RhTaO₄ (#65)
functional: MS-PBEl
volume per atom: 11 Å³ per atom